Compound & Space group & System & Theory & Remark & Oxygen-17 hyperfine interaction tensor eigenvalue closest to zero [MHz] & Oxygen-17 hyperfine interaction tensor eigenvalue with the middle absolute value [MHz] & Largest-magnitude principal value of the ¹⁷O hyperfine tensor [MHz] & Core spin-polarisation contribution to A$_{iso}$(¹⁷O) [MHz] \\
\hline
baddeleyite-type hafnia & - & defect pair of an Y atom occupying a Hf lattice site and an In atom occupying a Hf lattice site (Y$_\text{Hf}$–In$_\text{Hf}$), charge -1, spin 1/2, about C1 symmetry, nucleus: O with 4 Hf at 2.14 to 2.26 Å, 2.69 Å from the atom with the most spin & DFT-HSE06 & this charge is never the stable one & 0.18 & 0.26 & -14.1 & 3.69 \\
monoclinic zirconium dioxide & No. 14 & defect pair of F in an interstitial position and a N atom occupying an O lattice site (F$_\text{i}$–N$_\text{O}$), charge -1, spin 1/2, on the O site with 3 Zr at a mean 2.09 Å, about C1 symmetry, nucleus: O with 3 Zr at 2.05 to 2.11 Å, 2.45 Å from the atom with the most spin & DFT-HSE06 & this charge is never the stable one & -18.7 & -19.1 & -53.9 & 9.55 \\
C-type yttria & - & defect pair of an O vacancy defect and a Ca atom occupying an Y lattice site (v$_\text{O}$–Ca$_\text{Y}$), charge 0, spin 1/2, on the Y site with 6 O at a mean 2.28 Å, about C1 symmetry, nucleus: O with 4 Y at 2.23 to 2.30 Å, 2.23 Å from the atom with the most spin & DFT-HSE06 & - & -6.43 & -6.47 & -11.3 & 1.18 \\
beta-gallium(III) oxide & No. 12 & defect pair of a S atom occupying an O lattice site and a N atom occupying an O lattice site (S$_\text{O}$–N$_\text{O}$), charge 0, spin 1/2, on the O site with 3 Ga at a mean 1.91 Å and the O site with 3 Ga at a mean 1.87 Å, about C1 symmetry, nucleus: O with 3 Ga at 1.84 to 1.94 Å, 3.03 Å from the atom with the most spin & DFT-HSE06 & this charge is never the stable one & 1.10 & 1.13 & -7.91 & 2.33 \\
α-quartz germania & No. 152 & Y atom occupying a Ge lattice site (Y$_\text{Ge}$), charge +1, spin 1, about C1 symmetry, nucleus: O with 2 Ge at 1.75 to 1.76 Å, 5.36 Å from the atom with the most spin & DFT-HSE06 & a lower, rearranged state exists; the ground state is unsure & -5.43 & -5.47 & -12.4 & 1.68 \\
anatase (titania) & - & vanadium atom occupying a Ti lattice site, charge 0, spin 1/2, about Cs symmetry, nucleus: O with 2 Ti at 1.91 to 1.96 Å and 1 V at 2.00 Å, 2.0 Å from the atom with the most spin & DFT-HSE06 & - & 1.29 & 3.90 & 5.00 & -0.93 \\
cubic magnesia & No. 225 & defect pair of a N atom occupying an O lattice site and a N atom occupying an O lattice site (N$_\text{O}$–N$_\text{O}$), charge -1, spin 1/2, about D2h symmetry, nucleus: O with 6 Mg at 2.08 to 2.14 Å, 3.02 Å from the atom with the most spin, mean of 8 alike & DFT-HSE06 & - & 0.35 & 0.37 & -2.14 & 0.52 \\
α-aluminum oxide & - & Os atom occupying an Al lattice site (Os$_\text{Al}$), charge +1, spin 1, about C1 symmetry, nucleus: O with 3 Al at 1.90 to 2.07 Å and 1 Os at 1.98 Å, 1.98 Å from the atom with the most spin & DFT-HSE06 & not fully relaxed & -4.14 & 4.77 & -8.79 & 4.14 \\